{"compound": "decomposition TiI* ⟶ Ti* + I* over Si/Ti-terminated Ti5Si3(0001)", "method": "rev-vdW-DF2", "remark": "this method puts whole depositions too far uphill; the program warned about an electronic state", "reaction energy (each species adsorbed separately) [eV]": -0.40}
{"compound": "amorphous HfO2 with 6.7 OH/nm²", "system": "reaction O-H* + Hf(NMe2)4 → O-Hf(NMe2)3* + HNMe2 (Hf(NMe2)4 = tetrakis(dimethylamido)hafnium) at a full inhibitor layer of trichloro(propyl)silane (bound by Si(nPr)Cl3 + H* → SiC3H7Cl2* + HCl; 2.5 per nm²), 1.19 nm² cell", "method": "rev-vdW-DF2//r²SCAN+rVV10", "remark": "not checked against measurements; a surface atom is drawn up, over an unknown barrier; one patch of a glass that a learned potential made; other bonds change too", "reaction energy (from the separated reactants to the adsorbed products) [eV]": -0.34}
{"compound": "densified form of amorphous SiO2", "system": "reaction Si-O + HF → Si-F + H-O of one molecule with one Si-O bond, at one 1.65 Å bond picked for a low transition state, with the attacked Si bonded to 4 O, and the leaving O to 2 Si at an angle of 124° to the bond", "method": "rev-vdW-DF2 on r²SCAN+rVV10 geometries", "remark": "the same calculation in r2SCAN+rVV10 missed its lab check on reaction energies; the glass is a bond-switching model", "reaction energy (from the free gas and the empty glass, negative if favourable) [eV]": -0.89}
{"compound": "H-covered Si(001)-(2×1) with rebonded SB step edges, apart from the reacting sites", "system": "reaction Ge2H6(g) → GeH3* + GeH3* (dissociative adsorption) at two neighbouring rebonded atoms at a step's foot (bare Si and bare Si), 4.73 nm² cell", "method": "r²SCAN+rVV10", "remark": "not checked against measurements; other bonds change too; the product isn't quite the equation's", "reaction energy (from the separated reactants to the product) [eV]": -1.36}
{"compound": "amorphous Ta2O5 with 4.7 OH per nm²", "system": "reaction [C5H7O2]* + Ru(EtCp)2 → EtCp* + [C5H7O2]Ru(EtCp)* (Ru(EtCp)2 = bis(ethylcyclopentadienyl)ruthenium) at a full inhibitor layer of acetylacetone (enol) (bound by Hacac + OH* → C5H7O2* + H2O; 3.1 per nm²), 1.27 nm² cell", "method": "ωB97M-V//r²SCAN+rVV10", "remark": "not checked against measurements; one patch of a glass that a learned potential made; the slab has a lower form", "reaction energy (from the separated reactants to the adsorbed products) [eV]": 2.48}
{"compound": "the reaction SiClCH3* → SiCH3* + Cl* on Si-terminated IrSi(011) (axes b < a < c)", "method": "r²SCAN+rVV10//rev-vdW-DF2", "remark": "not checked against measurements", "reaction energy (each species adsorbed separately) [eV]": -0.02}
{"compound": "step Ti(N(CH3)2)* → Ti* + N(CH3)2* on the N/Ti-terminated TiN(100) surface", "method": "RPBE//rev-vdW-DF2", "remark": "this method puts whole depositions too far uphill", "reaction energy (each species adsorbed separately) [eV]": 1.11}
{"compound": "surface reaction Al(CH2CHCH2)(C2H5)2_ads → Al(C2H5)2_ads + CH2CHCH2_ads at the Al/Co-terminated (110) surface of CoAl", "method": "r²SCAN+rVV10//rev-vdW-DF2", "remark": "this method puts whole depositions too far uphill; a bond is so stretched that an adsorbate may be little more than its pieces; the slab's lower magnetic state isn't used", "reaction energy (each species adsorbed separately) [eV]": -0.31}
{"compound": "Cu(110) clean surface", "system": "reaction MoO2Cl2 → MoO2Cl* + Cl* (dissociative adsorption), 1.08 nm² cell", "method": "rev-vdW-DF2//r²SCAN+rVV10", "remark": "not checked against measurements; a structure isn't fully relaxed", "reaction energy (from the separated reactants to the product, at the best site found) [eV]": -2.21}
{"compound": "clean Si(001)-2×1 at an in-plane strain of −1.5%", "system": "reaction P (adatom) + Si (top layer) → P (top layer) + Si (adatom) (an adatom's exchange into the top layer), 2.29 nm² cell", "method": "rev-vdW-DF2//r²SCAN+rVV10", "remark": "not checked against measurements", "reaction energy [eV]": -0.08}
{"compound": "Pt(111) clean surface", "system": "reaction MoO2Cl2 → MoO2Cl* + Cl* (dissociative adsorption), 1.07 nm² cell", "method": "RPBE//r²SCAN+rVV10", "remark": "not checked against measurements; its electronic state is in doubt", "reaction energy (from the separated reactants to the product) [eV]": 0.58, "reaction energy (from the separated reactants to the product, at the best site found) [eV]": 0.20}
{"compound": "the reaction CH3C(CH2)C(CH3)CH2O* → dmbd* + O* on Ru(10-15)", "system": "dmbd: 2,3-dimethylbutadiene", "method": "RPBE//rev-vdW-DF2", "remark": "not checked against measurements", "reaction energy (each species adsorbed separately) [eV]": -1.20}